## Sr2Ni5PdSn in Cm
optB86b-vdW results
remark: doubtful: it includes the strain energy of another functional's geometry
Sr2Pd6Sn–Sr2Ni6Sn mixing energy (C2/m endmembers as reference): 7.017 meV atom⁻¹